At the GGA-PBEsol level, tetragonal Br5Fr2MoO (I4mm, no. 107) (at the lattice parameters of Fr2MoOCl5) (remark: without LO-TO splitting) shows a highest phonon wavenumber at q = 0 (without LO–TO splitting) of 950 cm^-1. According to GAM, tetragonal Ni2PdSi2 (P4/mbm, no. 127) has an enthalpy of formation of -0.90 eV atom⁻¹.